Formula, Case, Functional, Remark, C_Q (e²qQ/h) of ¹⁷O [MHz]
a-InGaZnO4 at a low density of 5.24 g/cm³, "O atom (bonded to 1 In, 1 Ga and 1 Zn; 2.37 Å from the defect) at interstitial H (charge -1; as a hydroxyl; nearest metals Zn at 2.4 Å, Ga at 2.6 Å, In at 2.6 Å, In at 2.7 Å and Ga at 2.9 Å)", LAK on r2SCAN geometries, "such values missed their lab check; a learned potential made the glass; metals trap two of the electrons, and in HSE06 such forms are almost never as stable as charge +1", 4.47